First-principles data

hydroxylated monoclinic ZrO2(001), with 7.5 bridging OH per nm², reaction O-H* + InMe3 → O-InMe2* + CH4 (first ligand exchange), 1.07 nm² cell by HSE06-D3(BJ)//r2SCAN+rVV10 (remark: not checked against measurements) => E_ads before reaction (negative = bound) -1.27 eV, net energy change from isolated reactants to isolated products -2.11 eV, reaction energy from separated reactants to separated products at the most favorable site found -2.12 eV, energy of the adsorbed products relative to the separated reactants, prior to desorption -2.39 eV, ΔE for desorption of the volatile product 0.28 eV
surface reaction Ta(HCl)NCl4* → TaNCl4* + HCl* on the N termination of ε-phase TaN(10-11) by RPBE//rev-vdW-DF2 (remark: no saddle, as the path falls straight to the products; a reactant or product has no intact minimum; further bonds break past the saddle; the top lies below the separated reactants or products) => barrier along the proposed path, relative to the adsorbed reactant -0.11 eV